Calculated properties

Zr48CoSi15 (space group P1) was studied in LDA, where its calculated band-gap energy equals 0.00 eV.

SbS2 (space group C2/m) was studied in rev-vdW-DF2, where its calculated isolated monolayer bandgap equals 1.41 eV.

Within r2SCAN, VNi15Al4 (space group R-3m) is found to have a transport spin polarisation P_t (negative for minority spin) of 5 %, an ω_p,min over all directions of 2.22 eV, a free-carrier plasma frequency along the direction where it is highest of 2.64 eV, a resistivity scaling figure of merit ρ_0 × λ of 19.4 10⁻¹⁶ Ω m², a resistivity–mean free path product along the most favorable axis of 17.4 10⁻¹⁶ Ω m² and a (ρλ)_max (worst axis) of 25.1 10⁻¹⁶ Ω m².

cadmium diarsenide (space group P4_12_12) was studied in HSE06, where its calculated min. direct gap equals 1.49 eV, its D_calc equals 5.26 g/cm³ and its energy relative to competing phases equals -42 meV per atom. Experimentally, CdAs2 (tetragonal, I4122) has a density of 5.64 g/cm³.

Within HSE06, Ba2Zn2P3 (space group C2/m) is found to have a calculated band-gap energy of 0.60 eV.

Within r2SCAN, the (20-1) surface of BiGa7Al24N32 (space group Cm) (remark: may be polar) is found to have a γ_surf of 2.52 J m⁻².

Ni3LaB (011) (space group Imma) (nonmagnetic calculation) was studied in r²SCAN+rVV10, where its WF equals 3.14 eV.

Hg7Pt2Cs3 (space group I4/mmm) was studied in r²SCAN+rVV10, where its net spin moment equals 0.00 μB per atom.

wurtz-stannite SnCdLi2S4 was studied in r2SCAN, where its elastic shear modulus equals 16 GPa and its E equals 43 GPa.

Within HSE06, rorisite (calcium chloride fluoride) (space group P4/nmm) is found to have a calculated band-gap energy of 7.29 eV.

Mg3Ni3MnO8 (space group C2/m) was studied in r²SCAN+U, where its D_calc equals 4.93 g/cm³ and its energy relative to competing phases equals 0 meV per atom.

Within HSE06, CaHf4N6 (space group Cmcm) is found to have a calculated min. direct gap of 1.51 eV and a calculated E_g (with SOC) of 1.51 eV.

Zn2HgMgS4 (102) (space group I-42m) was studied in r²SCAN+rVV10, where its IP equals 6.33 eV.

C6Te2F12 (space group P2_1/c) was studied in DD-r²SCANH with spin-orbit coupling, where its lowest direct band-to-band transition energy minus band gap in DD-r2SCANH equals 0.03 eV.

The (01-12) surface of Mg2AlCr3S8 (space group R-3m) was studied in r2SCAN (remark: on (01−12), C next to Cr, H to S), where its r2SCAN CH4* dissociation barrier equals 1.89 eV, its dissociative adsorption barrier of gas-phase CH4 (r2SCAN) equals 1.627 eV, its final-state energy for CH4 dissociation onto adjacent sites (r2SCAN) equals 1.58 eV and its r2SCAN TS energy for CH4 dissociation relative to the gas-phase molecule and clean surface equals 1.63 eV.

Within r²SCAN+rVV10, Er2MgTe4 (space group Fd-3m) is found to have a bulk modulus of 46 GPa.